When InCrCl3 (Pm-3m) is calculated with r2SCAN+U, the chromium site moment is 3.56 μ_B.

We ran r2SCAN+rVV10 on C₂₀H₁₈CoN₆O₁₀ (P-1, triclinic) and found that its cobalt site moment is 2.59 μ_B.

When Yb₂RuOsO₆ (C2/m, monoclinic) is calculated with DFT (r2SCAN), the ytterbium site moment is 0.54 μ_B, the ruthenium site moment is 0.52 μ_B and the osmium site moment is 1.02 μ_B.

We ran DFT (r2SCAN) on Y₁₀RuZn₃ (P6₃/mmc, hexagonal) and found that its ruthenium site moment is -0.06 μ_B.

When Mn₃Ni₁₂In (P4/mmm, tetragonal) is calculated with DFT (r2SCAN), the indium site moment is -0.03 μ_B.

We ran DFT (r2SCAN) on CeRh2Si (Cmcm) and found that its cerium site moment is 0.77 μ_B.

When CaNiO3 (R-3c) is calculated with r2SCAN+U, the nickel site moment is 0.85 μ_B and the oxygen site moment is -0.28 μ_B.

We ran DFT (r2SCAN) on Ni₂FeAl (I4/mmm, tetragonal) and found that its nickel site moment is 0.52 μ_B, its iron site moment is 3.08 μ_B and its aluminum site moment is -0.03 μ_B.